Computed values

According to DFT-HSE06, MgPb₃S₃Se(010) surface in Cm, monoclinic (8.2 Å film) has a calculated smallest direct gap of 2.266 eV. According to DFT-PBEsol, Al₂CS in I4̄2d, tetragonal has a calculated smallest direct gap of 1.560 eV. At the evGW0@r2SCAN level, HRhS₂ in Pmn2₁, orthorhombic shows a calculated smallest direct gap of 1.372 eV. At the DFT-HSE06 level, ordered In₀.₂₅Al₀.₇₅As₀.₇₅Sb₀.₂₅(112̄0) surface in P3m1, trigonal (8.3 Å film) shows a calculated smallest direct gap of 2.038 eV. At the DFT-PBEsol level, In₃Al₂N₄As(112̄0) surface in R3m, rhombohedral (7.0 Å film) shows a calculated smallest direct gap of 0.284 eV. According to DFT-r2SCAN, AlB₃P₂As₂(112̄0) surface in P3m1, trigonal (8.4 Å film) has a calculated smallest direct gap of 0.909 eV. At the HISS level, the (100) surface of Pb3Sn2S4Se in I4mm (8.3 Å film) shows a calculated smallest direct gap of 1.458 eV. At the PBEsol+U+D3(BJ) level, alpha-Na₂UO₄(100) surface (8.5 Å film) shows a calculated smallest direct gap of 2.684 eV. According to DFT-HSE06, PbSnS₂(010) surface in Pmmn, orthorhombic (11.7 Å film) has a calculated smallest direct gap of 1.508 eV. According to DFT-HSE06, CaCuAs(112̄0) surface in P6̄m2, hexagonal (10.2 Å film) (remark: doubtful) has a calculated smallest direct gap of 0.381 eV. At the DFT-PBEsol level, Cs₂Cd₂OSe₂(010) surface in C2/m, monoclinic (6.5 Å film) shows a calculated smallest direct gap of 1.665 eV. According to DFT-HSE06, MgSn₂As₂(112̄0) surface in R3̄m, rhombohedral (4.0 Å film) has a calculated smallest direct gap of 0.397 eV. At the HISS level, MgYAlGe₂(112̄0) surface in P3m1, trigonal (6.4 Å film) shows a calculated smallest direct gap of 0.428 eV. At the DFT-HSE06 level, CoVO₄(001) surface in C2/m, monoclinic (17.8 Å film) shows a calculated smallest direct gap of 2.630 eV. According to OFR2, a sheet of SnAu2F8 in P-1 (1 layer) has a calculated smallest direct gap of 1.738 eV. At the HSE03 level, a sheet of W2S3Se in Pc (2 layers) shows a calculated smallest direct gap of 1.794 eV. According to r2SCAN+rVV10, Sc2In2GaN5 in Immm has a calculated smallest direct gap of 1.449 eV. At the HISS level, Hf₂TiSiC₄(112̄0) surface in P3m1, trigonal (6.8 Å film) shows a calculated smallest direct gap of 1.769 eV. At the HISS+SOC level, the (11-20) surface of Ca2AsI in R-3m (10.8 Å film) shows a calculated smallest direct gap of 1.940 eV. At the HSE12s level, RbHS(010) surface in P2₁/m, monoclinic (5.0 Å film) shows a calculated smallest direct gap of 4.005 eV. According to DFT-PBEsol, SrCa₈Bi₆(101̄1) surface in R3̄, rhombohedral (14.8 Å film) has a calculated smallest direct gap of 0.445 eV. According to DFT-HSE06, SrAgBi(112̄0) surface in P6₃mc, hexagonal (7.3 Å film) has a calculated smallest direct gap of 0.377 eV. According to N12-SX, KBaHgSb(110) surface in F4̄3m, cubic (8.7 Å film) has a calculated smallest direct gap of 0.752 eV. At the DFT-r2SCAN level, TlAuI₆(110) surface in C2/m, monoclinic (12.9 Å film) shows a calculated smallest direct gap of 1.355 eV.